Calculated properties

[RPBE on rescaled r2SCAN geometries] TiSi2 (space group Fddd), free-standing 1.24 nm thick (010) film, with a the shortest axis and c the longest, 18 atomic layers, both faces Si-terminated and cut 0.72 Å above the next Ti layer, with 4.9 H atoms/nm² adsorbed in an ordered layer on the top face (remark: not checked against measurements): adsorption energy per H atom (against ½ H2, negative if bound, without zero-point energy) = -0.24 eV